Computed values

When TiNbRu<sub>2</sub> (No. 123) is calculated with r2SCAN, the mean density of states in a window of roughly ±0.2 eV centred on E<sub>F</sub> is 0.677 states/eV per atom and the average Fermi velocity is 3.790 10⁵ m/s.
We ran PBE+D3(BJ) on Si<sub>3</sub>C<sub>2</sub>Ge (No. 44) and found that its mean density of states in a window of roughly ±0.2 eV centred on E<sub>F</sub> is 0.134 states/eV per atom.
When the (110) surface plane of Zr<sub>2</sub>TiN<sub>3</sub> (No. 139) (4.5 Å film) is calculated with r2SCAN, the mean density of states in a window of roughly ±0.2 eV centred on E<sub>F</sub> is 0.494 states/eV per atom.
We ran PBEsol on the (0001) surface of TaNb2Ru9 (P-3m1) (13.3 Å film) and found that its mean density of states in a window of roughly ±0.2 eV centred on E<sub>F</sub> is 1.030 states/eV per atom.
When the (100) surface plane of HfTiSi<sub>2</sub> (No. 31) (3.7 Å film) is calculated with r2SCAN, the mean density of states in a window of roughly ±0.2 eV centred on E<sub>F</sub> is 0.574 states/eV per atom.
We ran PBE on a 2D form of VNbAs<sub>2</sub>Br<sub>2</sub> (No. 8) (1 layer) and found that its mean density of states in a window of roughly ±0.2 eV centred on E<sub>F</sub> is 0.633 states/eV per atom, its spin polarization near the Fermi level is -27.94 % and its largest on-site spin moment is 1.228 μ_B.
When a 2D form of Hf<sub>3</sub>SnSe<sub>8</sub> (No. 164) (2 layers) is calculated with LDA, the mean density of states in a window of roughly ±0.2 eV centred on E<sub>F</sub> is 0.160 states/eV per atom.
When the (110) surface of TiNbSi4 (F222) (8.3 Å film) is calculated with PBE, the mean density of states in a window of roughly ±0.2 eV centred on E<sub>F</sub> is 0.478 states/eV per atom.
We ran PBE+D3(BJ) on a 2D form of NiTe (No. 166) (1 layer) and found that its mean density of states in a window of roughly ±0.2 eV centred on E<sub>F</sub> is 0.817 states/eV per atom.
We ran revPBE on the (100) surface plane of HfNi<sub>2</sub>Si<sub>2</sub> (No. 139) (7.4 Å film) and found that its mean density of states in a window of roughly ±0.2 eV centred on E<sub>F</sub> is 0.809 states/eV per atom.
We ran vdW-DF on the (0 1 0) surface plane of orthorhombic Ta2WCN2 (Amm2, no. 38) (4.4 Å film) and found that its mean density of states in a window of roughly ±0.2 eV centred on E<sub>F</sub> is 0.875 states/eV per atom.
We ran PBEsol on the (010) surface plane of Fe<sub>2</sub>GeSi (No. 31) (5.5 Å film) and found that its mean density of states in a window of roughly ±0.2 eV centred on E<sub>F</sub> is 0.763 states/eV per atom, its spin polarization near the Fermi level is -37.93 % and its largest on-site spin moment is 2.051 μ_B.
When the (11-20) surface plane of Ni<sub>2</sub>SeS (No. 187) (3.6 Å film) is calculated with PBE, the mean density of states in a window of roughly ±0.2 eV centred on E<sub>F</sub> is 1.017 states/eV per atom.
When the (110) surface plane of Nb<sub>2</sub>WCrN<sub>2</sub> (No. 99) (8.7 Å film) is calculated with r2SCAN (remark: doubtful), the mean density of states in a window of roughly ±0.2 eV centred on E<sub>F</sub> is 0.403 states/eV per atom.
When HfTiSi<sub>4</sub> (No. 38) is calculated with PBE, the mean density of states in a window of roughly ±0.2 eV centred on E<sub>F</sub> is 0.230 states/eV per atom.
We ran PBE on the (100) surface plane of AgCuNiSn (No. 31) (4.5 Å film) and found that its mean density of states in a window of roughly ±0.2 eV centred on E<sub>F</sub> is 0.554 states/eV per atom.
We ran PBEsol on the (11-20) surface plane of RuIr (No. 166) (6.8 Å film) and found that its mean density of states in a window of roughly ±0.2 eV centred on E<sub>F</sub> is 1.397 states/eV per atom.
When the (001) surface of B20 MnSi (P213) (8.9 Å film) is calculated with PBEsol, the mean density of states in a window of roughly ±0.2 eV centred on E<sub>F</sub> is 0.604 states/eV per atom, the spin polarization near the Fermi level is -32.00 % and the largest on-site spin moment is 2.434 μ_B.
We ran PBE on the (001) surface plane of B20 FeSi (11.2 Å film) (remark: doubtful: the average over energy may be far from the value at the Fermi level itself, and can even change the other way) and found that its mean density of states in a window of roughly ±0.2 eV centred on E<sub>F</sub> is 1.157 states/eV per atom.
We ran WC on a slab model of the (001) surface of WNbSi<sub>4</sub> (about 12 Å thick, with Al for the outermost Si) and found that its mean density of states in a window of roughly ±0.2 eV centred on E<sub>F</sub> is 0.494 states/eV per atom.
We ran LDA on the (001) surface plane of CoB (No. 62) (7.7 Å film) and found that its mean density of states in a window of roughly ±0.2 eV centred on E<sub>F</sub> is 0.704 states/eV per atom.
When the (001) surface plane of frohbergite (FeTe<sub>2</sub>) (7.8 Å film) is calculated with vdW-DF-cx (remark: doubtful), the mean density of states in a window of roughly ±0.2 eV centred on E<sub>F</sub> is 1.053 states/eV per atom.
When the (110) surface plane of Cu<sub>4</sub>Zn (No. 87) (8.2 Å film) is calculated with revPBE, the mean density of states in a window of roughly ±0.2 eV centred on E<sub>F</sub> is 0.306 states/eV per atom.
When the (010) surface plane of TiMoAl<sub>6</sub> (No. 12) (3.8 Å film) is calculated with r²SCAN+D3(BJ)-ATM, the mean density of states in a window of roughly ±0.2 eV centred on E<sub>F</sub> is 0.974 states/eV per atom.